First-principles data

Within r²SCAN+rVV10, the short-circuited Mo(110)/Pca2_1-Hf0.5Zr0.5O2(001)/Mo(110) heterostructure (8 cation planes thick, ordered alloy, bcc Mo strained to fit the film, abrupt single-domain model, polarization counted from cubic fluorite, with Sc in place of all the outermost cations and 1/2 O removed for each outermost cation at its top interface, polarized toward the top interface, at the interface that the polarization points away from) (remark: not checked against measurements; the film became distorted at an interface) is found to have an areal density of contacts from the film's Zr to the electrode's Mo of 13.9 per nm², a shortest length of contacts from the film's Zr to the electrode's Mo of 2.94 Å and a mean length of contacts from the film's Zr to the electrode's Mo of 3.38 Å.